First-principles data

MgO (Fm-3m), S on O's site by DD-RSH-CAM => nearest-neighbour S–Mg distance, charge state 0 2.29 Å, distance of the S atom from the lattice site, charge 0 0.00 Å